monoclinic ordered Zr$_{3}$Si$_{2}$Se$_{0.25}$S$_{0.75}$ (P2$_{1}$/m, no. 11) by r²SCAN → bulk modulus 135 GPa
tetragonal Ca$_{2}$MgPt$_{7}$P$_{3}$ (I-4m2, no. 119) by r²SCAN → bulk modulus 161 GPa
cubic Sc$_{7}$HfAg$_{4}$Ga$_{4}$ (P-43m, no. 215) by r²SCAN → bulk modulus 94 GPa
orthorhombic Pt$_{2}$TlIn (Pmmn, no. 59) by r²SCAN → bulk modulus 115 GPa
K2Y3Cu4Sn4 (R-3m) by r2SCAN+rVV10 → bulk modulus 23 GPa
monoclinic Ag$_{2}$TiAl (P2/m, no. 10) by r²SCAN → bulk modulus 111 GPa
ErCo3Si2 (Imma, #74) by r²SCAN → bulk modulus 188 GPa
tetragonal CdPdIn$_{2}$Te$_{4}$ (I-42m, no. 121) by r2SCAN+rVV10 → bulk modulus 47 GPa